Relaxed structures from a DFT study of the Pd3Si-terminated Fe2P-type Pd2Si(0001) / 7.4 O atoms per nm² / Pd3Si2-terminated Fe2P-type Pd2Si(0001) junction

They can include metastable forms and reference structures, such as a clean host or a free molecule. Learned potentials proposed many of the starting structures, and made any amorphous part.

The stack (O8Pd126Si63), relaxed in r2SCAN under constraints:
197
Lattice="11.2092 0 0 -5.6046 9.7074 0 0 0 41" pbc="T T F"
Si 7.473 0 6.5
Pd 1.868 0.689 6.5
Pd 5.267 1.274 6.5
Pd 9.679 1.274 6.5
Si 1.868 3.236 6.5
Pd 7.473 3.925 6.5
Pd -0.338 4.509 6.5
Pd 4.074 4.509 6.5
Si -3.736 6.472 6.5
Pd 1.868 7.16 6.5
Pd -1.531 7.745 6.5
Pd 5.267 7.745 6.5
Si 0 0 8.251
Si 3.736 0 8.251
Pd 7.473 1.713 8.251
Pd 0.385 2.379 8.251
Pd 3.352 2.379 8.251
Si -1.868 3.236 8.251
Si 5.605 3.236 8.251
Pd 1.868 4.949 8.251
Pd -2.253 5.615 8.251
Pd 5.989 5.615 8.251
Si 0 6.472 8.251
Si 3.736 6.472 8.251
Pd -3.736 8.185 8.251
Pd 0.385 8.851 8.251
Pd 3.352 8.851 8.251
Si 7.473 0 10.001
Pd 1.868 0.689 10.001
Pd 5.267 1.274 10.001
Pd 9.679 1.274 10.001
Si 1.868 3.236 10.001
Pd 7.473 3.925 10.001
Pd -0.338 4.509 10.001
Pd 4.074 4.509 10.001
Si -3.736 6.472 10.001
Pd 1.868 7.16 10.001
Pd -1.531 7.745 10.001
Pd 5.267 7.745 10.001
Si -1.862 3.255 11.629
Si -0.006 0.011 11.682
Si 3.698 0.016 11.735
Si 5.609 3.217 11.67
Si 3.752 6.443 11.716
Si 0.024 6.495 11.717
Pd 3.364 8.822 11.74
Pd 7.54 1.712 11.761
Pd 0.353 2.428 11.778
Pd 3.328 2.427 11.775
Pd 1.883 4.941 11.755
Pd -2.249 5.596 11.758
Pd 6.003 5.575 11.772
Pd -3.795 8.146 11.78
Pd 0.39 8.898 11.761
Pd 1.811 0.702 13.393
Pd 5.343 1.455 13.443
Pd -1.526 7.759 13.394
Si 7.457 6.395 13.541
Pd 1.858 7.146 13.488
Si 1.932 9.687 13.516
Pd 9.737 1.061 13.566
Si 1.865 3.341 13.608
Pd 7.482 3.892 13.586
Pd -0.239 4.61 13.595
Pd 4.07 4.585 13.642
Pd 5.09 7.525 13.629
Si 3.651 0.043 14.931
Si -1.81 3.271 14.985
Si 0.039 6.622 15.081
Pd -3.734 8.165 15.061
Pd 0.306 9.024 15.085
Pd 0.354 2.286 15.162
Pd 3.284 2.314 15.206
Si 5.627 3.187 15.178
Pd -2.182 5.749 15.228
Si 5.504 9.554 15.17
Pd 7.573 1.633 15.318
Pd 6.142 5.605 15.448
Pd 1.9 5.069 15.49
Si 3.869 6.367 15.503
Pd 3.175 8.653 15.457
O -1.862 3.628 16.646
Pd 1.486 0.459 16.869
Pd 5.574 7.818 17.028
Pd -1.718 8.657 17.011
Pd 5.291 1.392 17.073
Pd 4.174 4.09 17.054
Pd 0.96 7.536 17.135
Pd 9.812 0.696 17.227
Pd 6.975 3.723 17.218
Si 7.368 0.074 17.327
O 0.575 3.266 17.381
Si 7.097 6.061 17.828
Si -0.986 3.006 17.938
O -2.406 6.328 17.876
Pd 3.297 6.437 17.893
Si 2.111 3.473 17.973
O 2.494 1.934 18.531
O 0.185 6.247 18.697
Si 3.516 0.585 18.755
Si 5.431 3.038 18.912
O -1.304 4.181 19.039
Si -1.365 5.796 19.043
Si 5.393 9.26 19.026
Pd 7.325 1.729 19.124
Pd -3.555 8.45 19.186
Pd 2.917 8.685 19.231
Pd 0.017 9.326 19.285
O 1.678 4.284 19.373
Si 1.624 5.973 19.575
Pd 5.446 6.923 19.625
Pd 9.791 1.442 19.834
Pd 7.028 4.579 19.877
Pd 4.006 4.541 19.973
Pd 1.258 1.122 20.252
O -1.739 6.373 20.464
Pd 3.612 0.218 21.241
Pd 3.087 6.729 21.41
Pd 5.559 2.727 21.47
Si 5.505 5.453 21.494
Si 0.044 8.631 21.519
Pd 7.675 0.272 21.58
Si -0.184 2.318 21.601
Pd 0.214 6.18 21.646
Pd -3.575 6.774 21.619
Pd 5.248 9.16 21.575
Pd 8.777 3.326 21.66
Pd 2.014 3.463 21.701
Si 3.613 2.135 22.991
Pd 1.396 1.193 23.163
Si 7.335 2.145 23.221
Pd 4.047 4.533 23.207
Si -3.888 8.576 23.204
Pd 5.454 0.622 23.311
Pd 9.643 1.288 23.341
Pd -0.177 3.936 23.347
Pd 6.924 4.537 23.286
Si 1.792 5.408 23.309
Pd 5.414 7.056 23.298
Pd -1.601 7.787 23.297
Si 3.593 8.641 23.285
Si -2.049 5.397 23.361
Pd 1.395 7.851 23.397
Pd 3.253 0.226 25.046
Si -0.068 2.134 25.014
Pd 5.463 2.834 25.05
Pd 2.127 3.361 24.981
Si 5.456 5.362 25.038
Pd -3.538 6.682 25.036
Pd 5.564 9.298 25.017
Pd 7.664 0.277 25.059
Pd 8.844 3.406 25.054
Pd -0.104 6.102 25.071
Pd 3.255 6.614 25.059
Si -0.163 8.659 25.051
Pd 5.48 0.635 26.783
Pd 1.359 1.301 26.783
Pd 9.601 1.301 26.783
Si 3.611 2.158 26.783
Si 7.348 2.158 26.783
Pd -0.125 3.871 26.783
Pd 3.996 4.537 26.783
Pd 6.963 4.537 26.783
Si -1.993 5.394 26.783
Si 1.743 5.394 26.783
Pd 5.48 7.107 26.783
Pd -1.608 7.773 26.783
Pd 1.359 7.773 26.783
Si -3.861 8.63 26.783
Si 3.611 8.63 26.783
Pd 3.274 0.196 28.534
Pd 7.685 0.196 28.534
Si -0.125 2.158 28.534
Pd 5.48 2.847 28.534
Pd 2.081 3.431 28.534
Pd 8.878 3.431 28.534
Si 5.48 5.394 28.534
Pd -0.125 6.082 28.534
Pd -3.524 6.667 28.534
Pd 3.274 6.667 28.534
Si -0.125 8.63 28.534
Pd 5.48 9.318 28.534
Pd 5.48 0.635 30.284
Pd 1.359 1.301 30.284
Pd 9.601 1.301 30.284
Si 3.611 2.158 30.284
Si 7.348 2.158 30.284
Pd -0.125 3.871 30.284
Pd 3.996 4.537 30.284
Pd 6.963 4.537 30.284
Si -1.993 5.394 30.284
Si 1.743 5.394 30.284
Pd 5.48 7.107 30.284
Pd -1.608 7.773 30.284
Pd 1.359 7.773 30.284
Si -3.861 8.63 30.284
Si 3.611 8.63 30.284

One of the parted halves (Pd61Si28), relaxed in r2SCAN with the first 39 atoms held:
89
Lattice="11.2092 0 0 -5.6046 9.7074 0 0 0 41" pbc="T T F"
Si 7.473 0 6.5
Pd 1.868 0.689 6.5
Pd 5.267 1.274 6.5
Pd 9.679 1.274 6.5
Si 1.868 3.236 6.5
Pd 7.473 3.925 6.5
Pd -0.338 4.509 6.5
Pd 4.074 4.509 6.5
Si -3.736 6.472 6.5
Pd 1.868 7.16 6.5
Pd -1.531 7.745 6.5
Pd 5.267 7.745 6.5
Si 0 0 8.251
Si 3.736 0 8.251
Pd 7.473 1.713 8.251
Pd 0.385 2.379 8.251
Pd 3.352 2.379 8.251
Si -1.868 3.236 8.251
Si 5.605 3.236 8.251
Pd 1.868 4.949 8.251
Pd -2.253 5.615 8.251
Pd 5.989 5.615 8.251
Si 0 6.472 8.251
Si 3.736 6.472 8.251
Pd -3.736 8.185 8.251
Pd 0.385 8.851 8.251
Pd 3.352 8.851 8.251
Si 7.473 0 10.001
Pd 1.868 0.689 10.001
Pd 5.267 1.274 10.001
Pd 9.679 1.274 10.001
Si 1.868 3.236 10.001
Pd 7.473 3.925 10.001
Pd -0.338 4.509 10.001
Pd 4.074 4.509 10.001
Si -3.736 6.472 10.001
Pd 1.868 7.16 10.001
Pd -1.531 7.745 10.001
Pd 5.267 7.745 10.001
Pd 7.474 1.746 11.658
Si -1.855 3.266 11.707
Si 5.59 3.262 11.704
Pd 5.974 5.636 11.749
Pd -3.733 8.159 11.738
Si -1.875 9.681 11.729
Si 5.616 9.68 11.73
Pd 0.402 2.336 11.754
Pd 3.328 2.332 11.759
Pd 1.876 4.906 11.793
Pd -2.243 5.633 11.755
Si 0.011 6.481 11.776
Si 3.73 6.493 11.759
Pd 0.375 8.896 11.812
Pd 3.361 8.906 11.812
Pd 7.453 3.917 13.421
Pd 1.88 7.133 13.419
Si 7.474 0.275 13.486
Pd -0.4 4.398 13.511
Pd 4.16 4.374 13.519
Pd -1.601 7.757 13.512
Pd 5.339 7.766 13.507
Pd 1.849 0.586 13.554
Pd 5.376 1.583 13.553
Pd 9.567 1.598 13.56
Si 1.866 3.116 13.552
Si 7.466 6.444 13.569
Pd 0.421 8.907 14.986
Pd 3.319 8.915 14.989
Pd 1.876 4.906 15.105
Si 0.019 6.446 15.176
Si 3.724 6.455 15.19
Pd 0.459 2.277 15.333
Pd 3.276 2.264 15.324
Pd -2.296 5.56 15.252
Pd 6.029 5.57 15.265
Si -1.88 9.639 15.334
Si 5.62 9.648 15.345
Pd 7.473 2.003 15.433
Pd -3.737 8.135 15.388
Si -1.713 3.237 15.534
Si 5.449 3.235 15.528
Pd 1.866 7.245 16.697
Pd -1.254 7.721 16.728
Pd 4.995 7.737 16.737
Pd 5.304 1.055 16.825
Pd 9.64 1.061 16.832
Pd 3.978 4.649 16.786
Pd -0.238 4.661 16.784
Si 1.868 9.681 16.859

One of the parted halves (O8Pd77Si41), relaxed in r2SCAN with the first 42 atoms held:
126
Lattice="11.2092 0 0 -5.6046 9.7074 0 0 0 41" pbc="T T F"
Pd 3.873 1.589 29.466
Pd -0.248 2.255 29.466
Pd 7.995 2.255 29.466
Si 2.005 3.111 29.466
Si 5.742 3.111 29.466
Pd -1.731 4.824 29.466
Pd 2.39 5.491 29.466
Pd 5.357 5.491 29.466
Si -3.599 6.347 29.466
Si 0.137 6.347 29.466
Pd 3.873 8.06 29.466
Pd -3.215 8.727 29.466
Pd -0.248 8.727 29.466
Si -5.468 9.583 29.466
Si 2.005 9.583 29.466
Pd 9.478 0.564 31.217
Pd 1.668 1.149 31.217
Pd 6.079 1.149 31.217
Si -1.731 3.111 31.217
Pd 3.873 3.8 31.217
Pd 0.475 4.385 31.217
Pd 7.272 4.385 31.217
Si 3.873 6.347 31.217
Pd -1.731 7.036 31.217
Pd 1.668 7.621 31.217
Pd 6.079 7.621 31.217
Si -1.731 9.583 31.217
Pd 3.873 1.589 32.967
Pd -0.248 2.255 32.967
Pd 7.995 2.255 32.967
Si 2.005 3.111 32.967
Si 5.742 3.111 32.967
Pd -1.731 4.824 32.967
Pd 2.39 5.491 32.967
Pd 5.357 5.491 32.967
Si -3.599 6.347 32.967
Si 0.137 6.347 32.967
Pd 3.873 8.06 32.967
Pd -3.215 8.727 32.967
Pd -0.248 8.727 32.967
Si -5.468 9.583 32.967
Si 2.005 9.583 32.967
O 3.314 1.041 17.494
O 3.804 8.883 17.762
O 0.688 0.066 17.928
Si 4.801 1.447 18.226
Pd 3.875 3.682 18.244
O 1.357 2.568 18.306
Pd 2.129 7.572 18.277
Si 1.92 1.03 18.36
Pd 6.551 2.977 18.437
Pd 7.801 0.536 18.771
O 0.382 4.945 18.813
Si 5.02 9.103 18.769
Pd -0.24 8.971 19.006
O -1.172 2.917 19.189
Si 5.504 5.012 19.199
Pd 7.499 6.271 19.168
Si 0.346 6.541 19.153
Si 0.359 3.411 19.285
O 2.37 0.591 19.847
Si 8.607 2.414 19.852
Pd 3.827 6.336 20.011
Pd 5.765 1.379 20.607
Si -1.913 9.646 20.618
Pd -1.41 7.158 20.7
Pd 5.889 7.947 20.686
Pd 9.586 0.305 20.784
O 0.949 3.181 20.777
Pd 7.177 4.138 20.797
Pd 1.521 7.671 20.937
Pd 4.124 3.815 20.97
Si -3.538 6.396 21.54
Si 1.905 3.173 22.173
Pd 8.029 2.088 22.316
Pd 2.42 5.459 22.388
Pd 3.695 1.578 22.49
Pd -0.328 2.148 22.488
Si 5.728 3.074 22.519
Pd -1.83 4.921 22.451
Pd 5.563 5.657 22.493
Si 0.122 6.335 22.502
Pd -3.212 8.627 22.459
Pd -0.288 8.927 22.55
Si 5.706 9.508 22.545
Pd 3.793 7.951 22.558
Si 1.994 9.506 22.705
Si -1.765 3.101 24.108
Pd 0.478 4.334 24.065
Pd 9.421 0.536 24.247
Pd 1.564 1.029 24.201
Pd 6.042 1.309 24.249
Pd 4.063 3.817 24.216
Pd 7.191 4.177 24.195
Si 3.885 6.279 24.198
Pd 1.546 7.474 24.206
Si -1.797 9.607 24.244
Pd -1.526 7.06 24.268
Pd 6.002 7.78 24.305
Si -3.558 6.334 25.706
Pd -0.27 2.269 25.94
Si 1.969 3.093 25.888
Pd -1.731 4.798 25.9
Pd 2.386 5.434 25.939
Pd 3.818 1.605 25.967
Pd 8.029 2.249 26.01
Si 5.748 3.128 26.035
Pd 5.407 5.536 25.967
Si 0.135 6.347 26.014
Pd 3.793 8.03 25.979
Pd -3.193 8.69 25.99
Pd -0.214 8.8 25.983
Si -5.485 9.574 26.019
Si 2.016 9.607 26.058
Pd 9.511 0.56 27.733
Pd 1.642 1.136 27.723
Pd 6.048 1.202 27.727
Si -1.719 3.136 27.711
Pd 3.91 3.807 27.717
Pd 0.47 4.384 27.714
Pd 7.291 4.418 27.724
Si 3.872 6.332 27.704
Pd -1.695 7.018 27.707
Pd 1.634 7.567 27.728
Pd 6.059 7.656 27.729
Si -1.74 9.583 27.715

One of the parted halves (O8Pd69Si36), relaxed in r2SCAN with the first 39 atoms held:
113
Lattice="11.2092 0 0 -5.6046 9.7074 0 0 0 41" pbc="T T F"
Si 7.473 0 6.5
Pd 1.868 0.689 6.5
Pd 5.267 1.274 6.5
Pd 9.679 1.274 6.5
Si 1.868 3.236 6.5
Pd 7.473 3.925 6.5
Pd -0.338 4.509 6.5
Pd 4.074 4.509 6.5
Si -3.736 6.472 6.5
Pd 1.868 7.16 6.5
Pd -1.531 7.745 6.5
Pd 5.267 7.745 6.5
Si 0 0 8.251
Si 3.736 0 8.251
Pd 7.473 1.713 8.251
Pd 0.385 2.379 8.251
Pd 3.352 2.379 8.251
Si -1.868 3.236 8.251
Si 5.605 3.236 8.251
Pd 1.868 4.949 8.251
Pd -2.253 5.615 8.251
Pd 5.989 5.615 8.251
Si 0 6.472 8.251
Si 3.736 6.472 8.251
Pd -3.736 8.185 8.251
Pd 0.385 8.851 8.251
Pd 3.352 8.851 8.251
Si 7.473 0 10.001
Pd 1.868 0.689 10.001
Pd 5.267 1.274 10.001
Pd 9.679 1.274 10.001
Si 1.868 3.236 10.001
Pd 7.473 3.925 10.001
Pd -0.338 4.509 10.001
Pd 4.074 4.509 10.001
Si -3.736 6.472 10.001
Pd 1.868 7.16 10.001
Pd -1.531 7.745 10.001
Pd 5.267 7.745 10.001
Si 5.602 9.697 11.647
Pd 7.548 1.727 11.745
Pd 0.357 2.418 11.743
Si 5.607 3.245 11.682
Pd -2.274 5.581 11.748
Si -0.001 6.475 11.7
Pd -3.677 8.167 11.73
Pd 0.371 8.9 11.74
Pd 3.309 2.346 11.754
Si -1.857 3.251 11.756
Pd 1.887 4.932 11.795
Pd 5.972 5.637 11.78
Pd 3.33 8.81 11.754
Si 3.737 0.004 12.01
Si 3.732 6.458 12.017
Pd 1.656 0.634 13.414
Pd 5.384 1.435 13.391
Pd 9.724 1.128 13.534
Pd 4.156 4.346 13.507
Si -3.735 6.512 13.527
Pd 1.685 7.167 13.464
Pd -1.444 7.618 13.456
Pd 5.369 7.92 13.473
Si 1.883 9.69 13.522
Si 1.854 3.199 13.574
Pd 7.422 3.948 13.553
Pd -0.324 4.546 13.554
Pd 3.334 2.099 15.112
Si -1.802 3.23 15.242
Si 5.604 3.187 15.175
Pd 1.938 4.993 15.198
Pd 5.909 5.763 15.241
Pd 0.338 8.99 15.196
Pd 7.529 1.72 15.252
Pd 0.412 2.312 15.272
Pd -2.302 5.63 15.264
Si -0.01 6.537 15.258
Pd -3.631 8.334 15.302
Pd 3.328 8.649 15.311
Si 5.57 9.684 15.27
Si 3.702 6.347 16.164
Si 3.185 0.273 16.6
Pd 4.188 4.111 16.785
Pd -0.353 4.416 16.807
Pd 9.663 1.131 17.015
Pd 5.284 1.353 16.974
Pd 7.251 4.071 16.999
Si -3.652 6.617 17.039
Pd 1.59 7.192 16.997
Pd -1.454 7.73 16.982
Pd 5.42 7.951 17.036
Si 1.842 9.692 17.04
O 2.126 0.678 17.792
Si 9.32 3.169 18.126
O 1.152 5.025 18.527
Pd 3.857 6.211 18.533
Pd -2.078 5.491 18.702
Pd 7.413 1.807 18.808
Pd 3.27 8.848 18.845
Pd 0.36 8.997 18.774
Pd 6.467 6.28 19.055
Si 4.923 1.275 19.307
Pd 5.245 3.551 19.27
Si 5.49 8.475 19.35
Si 1.989 1.001 19.365
O 1.463 2.5 19.609
Si 7.468 4.11 19.605
Si 0.072 5.774 19.679
Si 1.817 4.082 19.771
O 3.369 4.407 19.903
O 0.37 7.311 19.936
O -4.685 9.613 19.936
O 3.489 0.867 20.014
O 0.746 4.762 20.831

One of the parted halves (Pd69Si33), relaxed in r2SCAN with the first 42 atoms held:
102
Lattice="11.2092 0 0 -5.6046 9.7074 0 0 0 41" pbc="T T F"
Pd 3.873 1.589 29.466
Pd -0.248 2.255 29.466
Pd 7.995 2.255 29.466
Si 2.005 3.111 29.466
Si 5.742 3.111 29.466
Pd -1.731 4.824 29.466
Pd 2.39 5.491 29.466
Pd 5.357 5.491 29.466
Si -3.599 6.347 29.466
Si 0.137 6.347 29.466
Pd 3.873 8.06 29.466
Pd -3.215 8.727 29.466
Pd -0.248 8.727 29.466
Si -5.468 9.583 29.466
Si 2.005 9.583 29.466
Pd 9.478 0.564 31.217
Pd 1.668 1.149 31.217
Pd 6.079 1.149 31.217
Si -1.731 3.111 31.217
Pd 3.873 3.8 31.217
Pd 0.475 4.385 31.217
Pd 7.272 4.385 31.217
Si 3.873 6.347 31.217
Pd -1.731 7.036 31.217
Pd 1.668 7.621 31.217
Pd 6.079 7.621 31.217
Si -1.731 9.583 31.217
Pd 3.873 1.589 32.967
Pd -0.248 2.255 32.967
Pd 7.995 2.255 32.967
Si 2.005 3.111 32.967
Si 5.742 3.111 32.967
Pd -1.731 4.824 32.967
Pd 2.39 5.491 32.967
Pd 5.357 5.491 32.967
Si -3.599 6.347 32.967
Si 0.137 6.347 32.967
Pd 3.873 8.06 32.967
Pd -3.215 8.727 32.967
Pd -0.248 8.727 32.967
Si -5.468 9.583 32.967
Si 2.005 9.583 32.967
Pd 7.199 4.107 20.809
Pd -1.453 7.112 20.807
Pd 5.874 7.82 20.808
Pd 9.47 0.419 20.96
Pd 6.213 1.215 20.96
Pd 1.546 7.704 20.96
Si -3.599 6.347 21.502
Si 5.806 3.106 22.448
Pd -1.856 4.918 22.436
Pd 5.503 5.553 22.441
Si 0.111 6.405 22.443
Pd -3.234 8.571 22.435
Si 5.705 9.53 22.444
Si 2.007 9.585 22.402
Pd 3.824 1.669 22.503
Pd 8.128 2.247 22.539
Pd -0.153 2.258 22.501
Pd 2.344 5.408 22.502
Pd 3.799 7.952 22.54
Pd -0.307 8.845 22.537
Si 2.005 3.111 23.056
Pd 1.59 0.948 24.155
Si -1.714 3.167 24.163
Pd 4.083 3.835 24.155
Pd 0.339 4.549 24.155
Si 3.912 6.305 24.162
Si -1.789 9.568 24.162
Pd 9.513 0.521 24.255
Pd 6.103 1.2 24.252
Pd 7.181 4.245 24.286
Pd -1.564 7.026 24.283
Pd 1.609 7.613 24.256
Pd 6.005 7.771 24.284
Si -3.599 6.346 25.795
Pd 3.835 1.604 25.916
Pd -0.216 2.283 25.919
Pd 2.396 5.449 25.919
Pd 8.054 2.226 25.99
Si 5.771 3.104 26.018
Pd -1.769 4.816 25.982
Pd 5.368 5.53 25.981
Si 0.129 6.378 26.017
Pd 3.818 8.022 25.989
Pd -3.189 8.696 25.981
Pd -0.257 8.794 25.991
Si -5.49 9.562 26.017
Si 2.004 9.582 25.983
Si 2.005 3.111 26.05
Pd 9.519 0.557 27.716
Pd 1.651 1.127 27.711
Pd 6.065 1.185 27.716
Si -1.718 3.11 27.714
Pd 3.905 3.797 27.712
Pd 0.462 4.411 27.713
Pd 7.255 4.368 27.723
Si 3.862 6.336 27.714
Pd -1.704 7.03 27.725
Pd 1.642 7.593 27.716
Pd 6.069 7.646 27.723
Si -1.739 9.598 27.714

One of the parted halves (O8Pd76Si40), relaxed in r2SCAN with the first 42 atoms held:
124
Lattice="11.2092 0 0 -5.6046 9.7074 0 0 0 41" pbc="T T F"
Pd 3.873 1.589 29.466
Pd -0.248 2.255 29.466
Pd 7.995 2.255 29.466
Si 2.005 3.111 29.466
Si 5.742 3.111 29.466
Pd -1.731 4.824 29.466
Pd 2.39 5.491 29.466
Pd 5.357 5.491 29.466
Si -3.599 6.347 29.466
Si 0.137 6.347 29.466
Pd 3.873 8.06 29.466
Pd -3.215 8.727 29.466
Pd -0.248 8.727 29.466
Si -5.468 9.583 29.466
Si 2.005 9.583 29.466
Pd 9.478 0.564 31.217
Pd 1.668 1.149 31.217
Pd 6.079 1.149 31.217
Si -1.731 3.111 31.217
Pd 3.873 3.8 31.217
Pd 0.475 4.385 31.217
Pd 7.272 4.385 31.217
Si 3.873 6.347 31.217
Pd -1.731 7.036 31.217
Pd 1.668 7.621 31.217
Pd 6.079 7.621 31.217
Si -1.731 9.583 31.217
Pd 3.873 1.589 32.967
Pd -0.248 2.255 32.967
Pd 7.995 2.255 32.967
Si 2.005 3.111 32.967
Si 5.742 3.111 32.967
Pd -1.731 4.824 32.967
Pd 2.39 5.491 32.967
Pd 5.357 5.491 32.967
Si -3.599 6.347 32.967
Si 0.137 6.347 32.967
Pd 3.873 8.06 32.967
Pd -3.215 8.727 32.967
Pd -0.248 8.727 32.967
Si -5.468 9.583 32.967
Si 2.005 9.583 32.967
O 3.52 0.198 17.699
O -4.813 9.588 18.017
O 1.772 2.355 18.1
O 5.023 7.226 18.203
Si 2.177 0.743 18.337
O 0.891 5.021 18.487
Si 5.258 8.713 18.789
Pd -0.585 8.782 18.83
Pd 2.738 8.855 18.799
Si 1.011 3.455 19.009
Si -0.094 6.303 18.98
Pd 7.882 1.878 19.231
O -0.547 3.004 19.215
Si 5.919 3.3 19.181
Pd 6.2 5.635 19.219
Pd -2.178 5.176 19.355
O 2.345 0.588 19.975
Pd 3.744 6.499 20.108
Si -1.597 2.955 20.513
O 1.732 3.497 20.467
Pd 9.922 0.445 20.606
Pd 5.637 1.341 20.646
Pd 1.28 7.347 20.621
Si -1.934 9.678 20.707
Pd 4.29 3.842 20.846
Pd -1.461 7.217 20.904
Si 1.954 9.628 20.858
Pd 7.278 3.908 21.05
Pd 5.844 7.832 21.006
Si -3.589 6.266 21.227
Si 1.898 3.211 22.111
Pd -1.624 4.781 22.311
Pd 2.486 5.564 22.353
Pd 7.977 1.692 22.455
Pd -0.289 2.233 22.458
Pd 3.462 8.28 22.496
Pd -3.209 8.617 22.51
Pd -0.065 8.946 22.542
Pd 3.673 1.624 22.568
Si 5.697 3.008 22.632
Pd 5.542 5.58 22.559
Si 0.187 6.404 22.576
Si 5.681 9.571 22.584
Pd 0.562 4.372 24.049
Si -1.724 3.093 24.144
Pd 7.304 4.171 24.148
Si 3.856 6.417 24.113
Pd 1.521 0.996 24.24
Pd 3.927 3.858 24.195
Pd -1.484 7.038 24.227
Pd 5.912 7.812 24.249
Si -1.739 9.562 24.206
Pd 1.537 7.478 24.342
Pd 9.64 0.531 24.388
Pd 5.98 1.318 24.356
Si -3.57 6.305 25.618
Si 2.004 9.596 25.837
Si 1.997 3.127 25.901
Pd -1.712 4.814 25.9
Pd 5.399 5.527 25.888
Pd 3.778 1.596 25.968
Pd 8.03 2.244 26.005
Pd -0.221 2.335 25.979
Si 5.731 3.138 26.018
Pd 2.419 5.448 25.975
Pd 3.791 8.02 26.017
Pd -3.189 8.642 25.953
Pd -0.245 8.794 26.023
Si 0.146 6.352 26.06
Si -5.471 9.571 26.077
Pd 9.51 0.566 27.723
Pd 1.632 1.094 27.721
Pd 6.043 1.222 27.722
Si -1.73 3.14 27.712
Pd 3.941 3.806 27.714
Pd 0.462 4.421 27.738
Pd 7.285 4.425 27.701
Si 3.893 6.321 27.707
Pd -1.7 7.013 27.727
Pd 1.632 7.585 27.745
Pd 6.076 7.618 27.718
Si -1.756 9.581 27.714

One of the parted halves (Pd62Si29), relaxed in r2SCAN with the first 39 atoms held:
91
Lattice="11.2092 0 0 -5.6046 9.7074 0 0 0 41" pbc="T T F"
Si 7.473 0 6.5
Pd 1.868 0.689 6.5
Pd 5.267 1.274 6.5
Pd 9.679 1.274 6.5
Si 1.868 3.236 6.5
Pd 7.473 3.925 6.5
Pd -0.338 4.509 6.5
Pd 4.074 4.509 6.5
Si -3.736 6.472 6.5
Pd 1.868 7.16 6.5
Pd -1.531 7.745 6.5
Pd 5.267 7.745 6.5
Si 0 0 8.251
Si 3.736 0 8.251
Pd 7.473 1.713 8.251
Pd 0.385 2.379 8.251
Pd 3.352 2.379 8.251
Si -1.868 3.236 8.251
Si 5.605 3.236 8.251
Pd 1.868 4.949 8.251
Pd -2.253 5.615 8.251
Pd 5.989 5.615 8.251
Si 0 6.472 8.251
Si 3.736 6.472 8.251
Pd -3.736 8.185 8.251
Pd 0.385 8.851 8.251
Pd 3.352 8.851 8.251
Si 7.473 0 10.001
Pd 1.868 0.689 10.001
Pd 5.267 1.274 10.001
Pd 9.679 1.274 10.001
Si 1.868 3.236 10.001
Pd 7.473 3.925 10.001
Pd -0.338 4.509 10.001
Pd 4.074 4.509 10.001
Si -3.736 6.472 10.001
Pd 1.868 7.16 10.001
Pd -1.531 7.745 10.001
Pd 5.267 7.745 10.001
Si 0.003 0.001 11.676
Si 5.596 3.249 11.678
Pd 1.926 4.919 11.741
Pd 5.966 5.674 11.739
Si 0.004 6.463 11.702
Pd -3.695 8.193 11.73
Pd 3.324 8.814 11.734
Si 3.739 -0.001 11.824
Pd 7.521 1.718 11.758
Pd 3.324 2.335 11.755
Pd 0.361 2.417 11.755
Pd -2.276 5.591 11.778
Pd 0.366 8.883 11.774
Si 3.741 6.467 11.936
Si -1.868 3.253 11.988
Pd 1.752 7.109 13.447
Si 7.534 0.019 13.508
Pd 1.731 0.705 13.501
Pd 9.802 1.096 13.496
Pd 5.349 1.412 13.518
Pd 7.238 3.922 13.463
Pd 4.152 4.367 13.459
Pd -0.222 4.661 13.468
Si 7.443 6.512 13.523
Pd -1.547 7.695 13.518
Pd 5.359 7.93 13.456
Si 1.848 3.217 13.575
Pd 0.391 8.881 15.134
Pd 7.644 1.806 15.243
Pd -2.297 5.473 15.176
Pd 5.905 5.72 15.196
Si 0.026 6.448 15.237
Pd 3.328 8.673 15.229
Si 11.166 0.021 15.349
Pd 3.29 2.291 15.266
Pd 0.302 2.419 15.332
Si 5.615 3.219 15.306
Pd 1.973 4.916 15.284
Pd -3.707 8.309 15.297
Si 3.788 0.002 15.376
Si 3.682 6.397 15.954
Si -1.805 3.232 16.093
Pd 5.409 1.279 16.807
Pd -1.495 7.612 16.777
Pd 7.299 4.057 16.93
Pd 4.254 4.312 16.89
Pd -0.251 4.793 16.905
Si -3.705 6.501 16.929
Pd 1.642 7.235 16.933
Pd 5.376 7.788 16.929
Si 1.838 9.673 16.931
Pd 9.624 0.996 16.967
